{"compound": "CaLa2Bi9", "space_group": "No. 123", "system": "neutral bismuth vacancy (VBi) (site 1 of 4), periodic cell with 24 atoms", "method": "r2SCAN meta-GGA", "mean outward shift of the defect site's first shell of neighbours [Å]": -0.060, "largest shift of a host atom [Å]": 0.165}
{"compound": "Zr6C3N2", "space_group": "C2/m", "system": "neutral N vacancy, 33-atom cell, from the pure elements", "method": "PET-OMat-S (machine-learned potential)", "formation energy [eV]": 3.82}
{"compound": "Y3Sc2", "system": "film with its surfaces parallel to the (001) planes, ~8 Å slab cut parallel to {11-21} of the hexagonal parent structure, with La occupying the outermost Sc sites", "method": "r²SCAN-L", "work function [eV]": 2.77}
{"compound": "RbLi2AcBiSb", "space_group": "No. 12", "method": "HSE06 hybrid DFT", "density [g/cm³]": 5.541, "mean distance to the nearest neighbour [Å]": 3.068, "lattice constant a [Å]": 20.96, "lattice constant b [Å]": 4.870, "lattice constant c [Å]": 8.430, "β of the conventional cell [°]": 113.7}
{"compound": "Co4Ni3(0001) surface", "space_group": "No. 176", "system": "film 9.9 angstroms in thickness", "method": "HSE06 hybrid DFT", "density of states within about 0.2 eV of the Fermi level [states/eV per atom]": 0.218, "largest spin moment on one atom [μB]": 2.209}
{"compound": "Cd2SnO4", "space_group": "Pbam", "system": "Ir substituting for Cd, 1 in 8", "method": "DFT-LDA", "remark": "doubtful: it includes the strain energy of another functional's geometry", "substitution energy [eV]": 3.69}
{"compound": "MgCd2SSe2(010) surface", "space_group": "No. 44", "system": "film 12.6 angstroms in thickness", "method": "PBEsol+D3(BJ)", "ionization energy [eV]": 6.00}
{"compound": "Hf2TaSe3Te3", "space_group": "No. 156", "system": "neutral selenium vacancy (VSe) (site 2 of 3), periodic cell with 36 atoms", "method": "TM", "density of states within about 0.4 eV of the Fermi level [states/eV per atom]": 0.477}
{"compound": "HfPt2Cu(100) surface", "space_group": "No. 139", "system": "film 5.9 angstroms in thickness", "method": "HSE06 hybrid DFT", "work function [eV]": 4.54}
{"compound": "Ti5V2C3", "space_group": "R-3m", "system": "B substituting for C (site 1 of 2), 1 in 12", "method": "DFT (PBEsol)", "remark": "doubtful: the cells may differ in a second way, such as a distortion that only some of them made, so their differences needn't come from the stated change", "density of states within about 0.4 eV of the Fermi level [states/eV per atom]": 0.833}
{"compound": "BaV2P4O14", "space_group": "No. 2", "system": "tin atom occupying a vanadium lattice site (Sn(V)), 1 in every 4 substituted", "method": "r2SCAN meta-GGA", "net spin moment of the cell [μB]": 7, "largest spin moment on one atom [μB]": 2.171}
{"compound": "Ba2SnTe3", "space_group": "P-3m1", "system": "(11-20) surface, 9.5 Å film", "method": "HISS+SOC", "computed smallest direct gap [eV]": 2.086}